First-principles data

[r2SCAN] orthorhombic Ag2TlCsBr4 (space group I222, #23): hole mass (harmonic mean over directions) = 0.807 m_e, shear modulus (Hill average) = 3.63 GPa, Young's modulus (Hill average) = 9.80 GPa, Poisson's ratio (Hill average) = 0.351, longitudinal speed of sound in a polycrystal = 1.766 km/s
[GLLB-SC] monoclinic Ga6PAs5 (space group C2, #5), uniaxial strain ∥ [100]: +3%, transverse dimensions constant: hole mass (harmonic mean over directions) = 0.134 m_e
[PBEsol] tetragonal Al2BaS4 (space group I422, #97) (remark: doubtful): hole mass (harmonic mean over directions) = 1.122 m_e
[r2SCAN] orthorhombic VTlF8 (space group Amm2, #38) (remark: doubtful): hole mass (harmonic mean over directions) = 0.878 m_e
[HSE06+D3(BJ)] monoclinic O (space group C2/m, #12), at 4.5 gigapascals (remark: doubtful): hole mass (harmonic mean over directions) = 1.927 m_e
[GLLB-SC] monoclinic V2O5 (space group C2/c, #15), lattice fixed to that of Ta2O5: hole mass (harmonic mean over directions) = 2.115 m_e
[r2SCAN] cubic Y2O3 (space group Ia-3, #206): hole mass (harmonic mean over directions) = 2.670 m_e
[r2SCAN] monoclinic LaSrF5 (space group C2/c, #15): hole mass (harmonic mean over directions) = 2.531 m_e
[rVV10] triclinic C11H24Cl6Ga2Te2 (space group P-1, #2), at 1 gigapascals (remark: doubtful): hole mass (harmonic mean over directions) = 5.134 m_e
[r2SCAN] trigonal La2Cs2SSe3 (space group P3m1, #156): hole mass (harmonic mean over directions) = 0.930 m_e, shear modulus (Hill average) = 19.27 GPa, Young's modulus (Hill average) = 48.74 GPa, elastic constant C11 = 61.91 GPa, elastic constant C12 = 22.88 GPa
[PBEsol] brannerite-type ZnV2O6 (space group C2/m): hole mass (harmonic mean over directions) = 1.231 m_e
[rVV10] Bi2SbGaS6 (space group R3m), at 3 GPa (remark: doubtful: the gap is so narrow that the bands may be inverted): hole mass (harmonic mean over directions) = 0.434 m_e
[rSCAN] cubic perovskite SrSiO3, biaxial ε_∥ = -0.5%, (001) plane (remark: doubtful): hole mass (harmonic mean over directions) = 0.915 m_e
[r2SCAN] zinc-blende CdS (space group F-43m), +1.5% shear strain between [110] and [001]: hole mass (harmonic mean over directions) = 0.351 m_e, energy relative to the unstrained cell = 0.461 meV/atom, shear stress = 0.387 GPa [measured: unstrained CdS (P63mc): hole mass 0.8 m_e (300 K)]
[OFR2] rhombohedral Sr2NaKCl6 (space group R3, #146), biaxially strained by -2.4% in the (10-10) plane, cell otherwise fixed (remark: doubtful): hole mass (harmonic mean over directions) = 1.661 m_e
[LDA] tetragonal Mg2Pb2SSe3 (space group P4mm, #99): hole mass (harmonic mean over directions) = 0.361 m_e
[PBEsol] Cd2Nb2O7 (space group C2/m) (remark: doubtful): hole mass (harmonic mean over directions) = 1.767 m_e
[mBJ] Tl2GaAl2N5 (space group I-4m2), on the lattice of In2GaAl2N5: hole mass (harmonic mean over directions) = 0.369 m_e
[HSE06] tetragonal Sn4CdZnSr4O2S12 (space group P-4, #81) (remark: doubtful): hole mass (harmonic mean over directions) = 1.609 m_e
[r²SCAN+D3(BJ)] monoclinic SbCl5 (space group P2_1/c, #14), at 3 gigapascals: hole mass (harmonic mean over directions) = 2.036 m_e
[HSE06] monoclinic HfNa2Cl4Br2 (space group C2/m, #12) (remark: doubtful): hole mass (harmonic mean over directions) = 6.465 m_e
[HSE06] cubic TaKO3, biaxially strained by +1% in the (110) plane, cell otherwise fixed (remark: doubtful): hole mass (harmonic mean over directions) = 1.461 m_e
[vdW-DF-cx] orthorhombic ZnCd2Mg2S5 (space group Imm2, #44): hole mass (harmonic mean over directions) = 0.515 m_e
[PBEsol] tetragonal BiSeO (space group I4/mmm, #139) (remark: doubtful: the gap is so narrow that the bands may be inverted): hole mass (harmonic mean over directions) = 0.588 m_e
[PBEsol] orthorhombic Zn4MgO5 (space group Immm, #71), biaxially strained by +2% in the (001) plane, cell otherwise fixed (remark: doubtful): hole mass (harmonic mean over directions) = 0.894 m_e
[HSE06] tetragonal Y2SeO6 (space group I-42m, #121), lattice fixed to that of Y2SO6 (remark: doubtful: two programs disagree under PBEsol): hole mass (harmonic mean over directions) = 1.682 m_e
[MGGAC] tetragonal GaIn4As5 (space group I-4, #82): hole mass (harmonic mean over directions) = 0.161 m_e
[vdW-DF-cx] triclinic C9H5N (space group P-1, #2), biaxial ε_∥ = +1.5%, (001) plane (remark: doubtful): hole mass (harmonic mean over directions) = 2.893 m_e
[HSE06+D3] ClF5 (space group Cmc21) (remark: doubtful: two programs disagree under rev-vdW-DF2): hole mass (harmonic mean over directions) = 3.074 m_e
[PBEsol] rhombohedral ZrNa2SeO6 (space group R-3, #148): hole mass (harmonic mean over directions) = 2.627 m_e, Young's modulus (Hill average) = 203.6 GPa, elastic constant C11 = 278.6 GPa, elastic constant C12 = 88.54 GPa, elastic constant C13 = 90.68 GPa
[LDA] monoclinic Ag2Rb5KBr4 (space group C2/m, #12) (remark: doubtful): hole mass (harmonic mean over directions) = 1.615 m_e
[r2SCAN] PbTiP2O8 (space group C2/m), on the lattice of CaTiP2O8: hole mass (harmonic mean over directions) = 1.032 m_e